Simulation summary

trigonal AcAsCuH (No. 156); r2SCAN; mean Bader charge (Ac): 1.85 e; mean Bader charge (Cu): 0.02 e; mean Bader charge (As): -1.28 e; mean Bader charge (H): -0.59 e
triclinic F11OV4 (No. 1); r²SCAN+U; mean Bader charge (V): 2.20 e; mean Bader charge (O): -0.89 e; mean Bader charge (F): -0.72 e
triclinic Cr2O5 (dichromium pentoxide) (No. 2); r²SCAN+U+rVV10; mean Bader charge (Cr): 2.14 e; mean Bader charge (O): -0.85 e
orthorhombic Co3GaZr3 (No. 63); r2SCAN; mean Bader charge (Zr): 1.38 e; mean Bader charge (Co): -1.25 e; mean Bader charge (Ga): -0.39 e